Compound; Case; Theory; Total spin population on the Al atoms [electrons]; Total spin population on the Hf atoms [electrons]; Total spin population on the N atoms [electrons]; Total spin population on the O atoms [electrons]
theta-Al₂O₃; N replacing O complexed with Hf replacing Al, charge state -1, S = 1/2, at the Al site coordinated by 6 O (average distance 1.93 Å) and the O site coordinated by 4 Al (average distance 1.93 Å), approximately Cs symmetry; PBEsol on HSE06 geometries; 0.29; 0.32; 0.00; 0.39